Calculated properties

HSE predicts that an O atom (bonded to 2 Si at 1.62 Å with an angle of 175°; 4.9 Å from the defect's centre; 0.5 Å into the amorphous Si4O5N2 from the interface) at an O vacancy (charge 0; 4.7 Å into the amorphous Si4O5N2 from the interface) in a stack of Si4O5N2 on Si(001) (remark: one small model of the interface) has a q_O (IAO, ground state) of -0.90 e.
a mean-field microkinetic model on optB88-vdW//rev-vdW-DF2 (worse than guessing on published processes) gives Ti(C6H6)2/Si2Cl6/H2 thermal ALD of TiSi2 on Si/Ti-terminated C54-TiSi2(131) (a < b < c axes) (doses: 10 Pa for 2 s then 100 Pa for 10 s then 100 Pa for 10 s, with 5 s purges) (remark: this model missed its lab check; the model has no sink for the precursor's carbon, so any that stays limits growth; self-limited growth, off the film's composition, with solid TiC favoured) a net Si atom uptake per ALD cycle at 300 °C of 0.00 atoms/nm² and a net Ti atom uptake per ALD cycle at 300 °C of 0.54 atoms/nm².
r²SCAN gives F-43m InSb containing 4.5×10²⁰ cm⁻³ of Ca_In defects (3.12% of In sites) (periodically arranged neutral impurities, cell dimensions from r2SCAN+rVV10 for the undoped crystal, no spin-orbit interaction) (remark: not checked against measurements) a doping-induced valence band edge shift (aligned at the host cores) of 0.018 eV, an unfolded spectral weight of the valence band maximum of 97 %, a proportion of the VBM wavefunction residing on Ca of 1.4 %, a dopant-induced CB edge shift (host-core reference) of 0.100 eV, a remaining spectral weight at the bottom of the conduction band of 90 % and a proportion of the CBM wavefunction residing on Ca of 0.1 %.
LDA gives monoclinic (P21/c) Hf0.5Zr0.5O2 with Ba on 3.12% of the cation sites and W on 3.12% of the cation sites (stress-free, one quasi-random Hf15Zr15BaWO64 cell) (remark: not checked against measurements) a shortest cell edge in the pseudocubic setting of 5.082 angstrom, a pseudocubic lattice parameter bpc, with apc ≤ bpc ≤ cpc of 5.183 angstrom and a longest cell edge in the pseudocubic setting of 5.212 angstrom.